| compound | space group | system | functional | remark | result |
|---|---|---|---|---|---|
| TiCoSn | P63/mmc, hexagonal | - | HSE06 | doubtful: it includes the strain energy of another functional's geometry | formation energy -0.1 eV per atom |
| B8N3P4As | Pmm2 | Ge substituting for B (site 1 of 6), 1 in 32 | r2SCAN | - | substitution energy 2.8 eV |
| Zr6Ru5Pd | C2/m, monoclinic | - | PBEsol | - | lattice constant a 7.930 Å; lattice constant b 13.78 Å; lattice constant c 4.596 Å |
| Mn3Fe2Co(010) surface | Cmm2, orthorhombic | 3.9 Å thick film | MACE-MPA-0 (machine-learned potential) | - | surface energy 2.2 J/m² |
| Y2TeS | P63/mmc, hexagonal | - | WC | - | density of states within about 0.4 eV of the Fermi level 0.335 states/eV per atom |
| Y2Rh3PdIn2 | P3m1, trigonal | neutral palladium interstitial, 32-atom host supercell | PBEsol | - | density of states within about 0.4 eV of the Fermi level 0.582 states/eV per atom |
| Na3NbS2Se2 | Fmm2, orthorhombic | neutral selenium-on-niobium antisite, 32-atom supercell, elemental reference states | MACE-MPA-0+D3(BJ) (machine-learned potential) | - | formation energy 3.5 eV |
| BaIn4Ge2 | P42/mnm, tetragonal | - | r2SCAN | - | volume 27 Å³ per atom |